## Y4SbAs2P [No. 10]
r2SCAN+rVV10 results
volume: 25 Å³/atom